DFT results

Q: What does r²SCAN on HSE06 geometries give for substitutional Zn complexed with substitutional Zn in diamond cubic silicon (charge -1, spin 1/2, about C2h symmetry, nucleus: Si with 4 Si at 2.36 Å, 3.84 Å from the atom with the most spin, mean of 4 alike) (remark: probably depends on the cell's size)?
A: The Voronoi spin population of the atom is 0.011 electrons.

Task: estimate the DFT-HSE06 result for a substitutional Cr impurity at the Si site in β-silicon nitride (charge -2, spin 2, about Cs symmetry, nucleus: Si with 4 N at 1.66 to 1.75 Å, 3.01 Å from the atom with the most spin, mean of 2 alike).
Answer: Voronoi spin population of the atom 0.011 electrons, s-orbital spin population in the atom's PAW sphere 0.003 electrons, p-projected spin magnetization within the atom's PAW sphere 0.004 electrons and integrated d spin density inside the atomic PAW sphere 0.002 electrons

Task: estimate the DFT-HSE06 result for interstitial Ru in monoclinic HfO2 (space group P21/c) (charge +2, spin 1, about Ci symmetry, nucleus: Hf with 7 O at 2.02 to 2.29 Å, 4.73 Å from the atom with the most spin, mean of 2 alike) (remark: the ground state is unsure).
Answer: Voronoi spin population of the atom 0.005 electrons, p-projected spin magnetization within the atom's PAW sphere 0.001 electrons and integrated d spin density inside the atomic PAW sphere 0.005 electrons

Q: What does DFT-HSE06 give for O on C's site next to a vacancy of Si in 4H-SiC (space group P63mc) (4H polytype, charge +1, spin 3/2, on the hexagonal site of C and the quasi-cubic site of Si, about Cs symmetry, nucleus: Si with 4 C at 1.84 to 1.89 Å, 1.84 Å from the atom with the most spin, mean of 3 alike) (remark: a state with opposed spins is lower; not HSE06's ground state)?
A: The Voronoi spin population of the atom is 0.008 electrons, the s-orbital spin population in the atom's PAW sphere is -0.004 electrons, the p-projected spin magnetization within the atom's PAW sphere is -0.009 electrons and the integrated d spin density inside the atomic PAW sphere is 0.011 electrons.

Q: What does DFT-HSE06 give for a substitutional B impurity at the Ge site complexed with a vacancy on the Si sublattice in zinc-blende Si₀.₅Ge₀.₅ (space group F4̄3m) (an ordered alloy, charge 0, spin 1/2, about Cs symmetry, nucleus: Ge with 4 Si at 2.40 to 2.41 Å, 3.95 Å from the atom with the most spin, mean of 2 alike)?
A: The Voronoi spin population of the atom is 0.035 electrons, the s-orbital spin population in the atom's PAW sphere is 0.004 electrons, the p-projected spin magnetization within the atom's PAW sphere is 0.018 electrons and the integrated d spin density inside the atomic PAW sphere is 0.001 electrons.

Task: estimate the DFT-HSE06 result for a substitutional Ga impurity at the Si site complexed with a H interstitial defect in alpha-quartz silica (space group P3₂21) (charge +1, spin 1/2, about C1 symmetry, nucleus: Si with 4 O at 1.60 to 1.64 Å, 3.86 Å from the atom with the most spin) (remark: HSE06, which gave the structure, may spread the hole too far).
Answer: Voronoi spin population of the atom -0.001 electrons, p-projected spin magnetization within the atom's PAW sphere -0.001 electrons and integrated d spin density inside the atomic PAW sphere 0.001 electrons

Q: What does PBEsol on HSE06 geometries give for a substitutional Ti impurity at the Si site in sinoite (disilicon dinitride oxide) (charge -2, spin 1, about C1 symmetry, nucleus: Si with 3 N at 1.64 to 1.76 Å and 1 O at 1.65 Å, 2.98 Å from the atom with the most spin, mean of 2 alike) (remark: this charge is never the stable one; the ground state is unsure)?
A: The Voronoi spin population of the atom is 0.026 electrons.